{"compound": "Sn6In5(110) slab", "space_group": "C2/m", "system": "16.2 Å film", "method": "r²SCAN", "E_vac − E_F [eV]": 4.2}
{"compound": "Mo2CrCN2(11-20) slab", "space_group": "P-6m2", "system": "4.2 Å film", "method": "HSE", "density of electronic states g(E) within roughly 0.2 eV on either side of the Fermi level [states/eV per atom]": 0.438}
{"compound": "Zn5Rh5Sr2", "space_group": "Pmmm", "system": "B_i^{0}, 24-atom cell", "method": "r²SCAN+D3(BJ)-ATM+SOC", "density of electronic states g(E) within roughly 0.4 eV on either side of the Fermi level [states/eV per atom]": 0.495}
{"compound": "Sn5Ge5Si2", "space_group": "Pm", "system": "C substituting for Ge (next to 2 Ge and 2 Sn), 1 in 10", "method": "r²SCAN+SOC", "remark": "doubtful: it includes the strain energy of another functional's geometry", "substitution energy E_sub [eV]": 3.3}